First-principles data

With TASK on r2SCAN+rVV10 geometries, we obtain for 2H-phase WS2 (P63/mmc) with 12.5% substitution of V for W (dopant density 2.3×10²¹ cm⁻³) (bulk layered crystal, periodic array of neutral dopants, at the undoped r2SCAN+rVV10 lattice, no spin-orbit coupling) (remark: not checked against measurements) an energy shift upon doping of the lowest majority-spin level of the split conduction band minimum of -0.035 eV, a spectral weight carried by the lowest component of the split majority-spin conduction band edge of 9 %, a shift ΔE of the second-lowest CBM-derived majority-spin level upon doping of 0.086 eV and a spectral weight of the second-lowest level into which the conduction band edge splits (majority spin) of 85 %.
Calculations on wurtzite GaN containing 4.17 at.% scandium relative to total cations (stress-free, one quasi-random Ga46Sc2N48 cell) with HSE06 (remark: the same calculation in r2SCAN+rVV10 missed its lab check) yield an electronic dielectric constant in the basal plane of 5.13 and an ε_∞,∥ of 5.26.